Calculated properties

compound	system	method	remark	indium-115 quadrupolar coupling C_Q [MHz]	asymmetry ηQ of the quadrupole coupling tensor
a-InGaZnO4 at a low density of 5.24 g/cm³	In atom (with a share of the trapped electrons; neighbours O at 2.16, 2.18, 2.20 and 2.29 Å; nearest metal Ga at 2.64 Å; 2.96 Å from the defect) at interstitial H (charge -1; as a hydroxyl; nearest metals Zn at 2.7 Å, In at 2.8 Å, Ga at 2.8 Å, In at 3.0 Å and Zn at 3.1 Å)	LAK on r2SCAN geometries	such values missed their lab check, which had only other elements; a learned potential made the glass; metals trap two of the electrons, and in HSE06 such forms are almost never as stable as charge +1; includes a lasting rearrangement of the glass	-286	0.23